crystal & symmetry & theory & remark & density of states within about 0.2 eV of the Fermi level [states/eV per atom] \\
\hline
tetragonal CeIrGa3 & I4mm & HISS & doubtful: the cells may be in different spin or electronic states, so their differences needn't come from the stated change & 0.580 \\